crystal & symmetry & system & functional & remark & cell spin magnetic moment [Bohr magnetons] & maximum site-projected spin moment [Bohr magnetons] \\
\hline
tialite (Al₂TiO₅) & - & Ru_Al defect, 1 in 12 & PBEsol & - & 1 & 0.613 \\
zinc-blende InAs & F-43m & W substituting for In, 1 in 16 & r2SCAN+D3(BJ) & doubtful & 1.074 & 0.666 \\
orthorhombic Al7 As1 P6 & Imm2, no. 44 & V_P (q = 0) defect (site 1 of 3), 28-atom cell & LDA & doubtful & 0.331 & 0.070 \\
rhombohedral Ca1 Cl3 Li1 & R3c, no. 161 & Li_Ca (q = 0) defect, 40-atom cell & AM05 & doubtful: the moment doesn't fit the electron count, so bands are partly filled on this k-mesh & 0.739 & 0.067 \\